Calculated properties

When AcGeTe₄ in Pmn2₁, No. 31 (wavelength: 633, thickness: 10) is calculated with r2SCAN+D4, the C* is 5, the solar absorptance of a flat surface is 52 %, the daylight transmission through a film of thickness 10 nm is 43 % and the hyperbolic bandwidth is 1.28 eV.
We ran r2SCAN+rVV10 on CsPd₅BiS₂ in P4/mmm, No. 123 (wavelength: 633, thickness: 10) and found that its C* is 7, its solar absorptance of a flat surface is 54 %, its luminous transmittance in daylight (10 nm film) is 33 %, its hyperbolic bandwidth is 0.24 eV and its 633 nm reflectivity contrast between light polarizations is 26 points.
When BaAl3Sn in I4mm (wavelength: 633, thickness: 10) is calculated with DFT-PBEsol, the C* is 1, the solar absorptance of a flat surface is 37 %, the luminous transmittance in daylight (10 nm film) is 15 %, the hyperbolic bandwidth is 0.00 eV and the 633 nm reflectivity contrast between light polarizations is 0 points.
When BaNi₂P₄ in I4/mmm, No. 139 (wavelength: 633, thickness: 10) is calculated with DFT-PBEsol, the C* is 4, the solar absorptance of a flat surface is 53 %, the daylight transmission through a film of thickness 10 nm is 34 % and the hyperbolic bandwidth is 0.00 eV.